Calculated properties

r2SCAN meta-GGA predicts that rocksalt CaS (+1.5% biaxial strain in the (001) plane, other dimensions held) has a calculated band gap of 2.87 eV. Experiment gives unstrained CaS (Fm-3m) a band gap of 4.4 eV.